DFT results

Crystal & Symmetry & System & Method & ρ$_{ab}$ (phonon-limited, 300 K) [uOhm cm] & c-axis electron-phonon resistivity at 300 K [uOhm cm] & Electron-phonon coupling parameter & Electronic mean free path at T = 300 K [nm] \\
\hline
rhombohedral BaCuZnIn & R3m, No. 160 & with the lattice vectors of BaPtZnIn & r2SCAN & 32.07 & 106.3 & 0.758 & 5.215 \\
W2IrPt & P4/mmm & - & r2SCAN & 16.60 & 38.53 & 1.024 & 7.261 \\
TiAg & P-3m1 & 2 + 2 superlattice & PBEsol & 80.72 & 83.34 & 0.742 & 2.091 \\
tetragonal BaMg$_2$AgGe & I4mm, No. 107 & - & r2SCAN & 23.94 & 21.31 & 0.300 & 8.879 \\